Simulation summary

Formula, System, Method, Si–H bond distance in the adsorbate [Å]
SiH4 adsorbed on Si-terminated Mo3Si(110) with 8.9 × 10¹⁴ atoms/cm² of predeposited Si, 1.35 nm² cell, rev-vdW-DF2, 1.49